- AgMg2GaTe4 (space group I-42m): r²SCAN+rVV10 total (electronic + ionic) dielectric constant ε0 for screening of a point charge 8.9
- Ag2ZnIn2S5 (space group C2221): r²SCAN bulk elastic modulus 63 GPa
- Li2Ge2O5 (space group Ccc2): r²SCAN magnetic moment 0.00 Bohr magnetons per atom
- LaYO2(O2) (space group Cm): HSE calculated direct gap Eg^dir 5.59 eV, bandgap calculated with spin–orbit coupling (SOC) 5.51 eV
- Cu2ZnSiTe3S (space group Cm), Ga on Si's site: a hydrogen-like model (on r²SCAN's band mass) (remark: a hydrogen-like estimate) acceptor transition level relative to the valence band maximum 0.03 eV, depth of the deepest CTL from the closest band edge 0.03 eV
- Bi2ZnO5 (space group Pbca), start: r²SCAN: G0W0 from r²SCAN min. Eg^dir (G0W0, r2SCAN start) 1.60 eV, lowest direct bandgap relative to the fundamental bandgap (one-shot GW from r2SCAN) 0.00 eV
- CaMg2As2 (space group P-3m1): r²SCAN+rVV10 shear elastic modulus 41.6 GPa, Young's modulus E 100 GPa
- Hf3Nb2Al3 (space group P63/mcm): r²SCAN RMS Fermi velocity vF,rms 2.64 10⁵ m/s, a-axis plasma energy ħω_p 1.97 eV, plasma frequency along the b axis 1.97 eV, plasma frequency ωp along c 3.43 eV
- TmNiSi2 (space group Cmcm), (131) slab: RPBE H adsorption energy (RPBE) -0.10 eV, S adsorption energy (RPBE) -1.86 eV, RPBE adsorption energy of H relative to that of S 1.76 eV
- WNi (space group P21/m): r²SCAN magnetic moment 0.00 Bohr magnetons per atom
- HfSnO4 (space group P2/c), carriers: electrons: HSE smallest principal electron effective mass (HSE06) 0.39 m_0, HSE06 electron effective mass along the heaviest direction 0.84 m_0, assured HSE06 electron DOS effective mass 0.48 m_0, n-type Fermi surface complexity factor Nv*K* from HSE06 1, assured n-type complexity factor calculated with the HSE06 hybrid functional 1, minimum same-k energy spacing from the lowest conduction band to the next near the conduction band minimum in HSE06 1.23 eV
- altaite (lead telluride): vdW-DF-cx ρ_calc 8.23 g/cm^3, energy above the convex hull of competing phases -218 meV/atom; vs experimental value: density 8.22 g/cm³ (rock-salt)
- B2 ScZn (space group Pm-3m), (100) slab: r²SCAN surface formation energy 1.64 J m-2
- CaTi3O (space group Cmcm): GGA-PBEsol enthalpy of formation -0.95 eV per atom
- TiTeSe (space group P21/m), neutral Se vacancy, Se-rich: r²SCAN+rVV10 E_f 2.57 eV
- TiHCl (space group R-3m): r²SCAN enthalpy of formation -1.13 eV per atom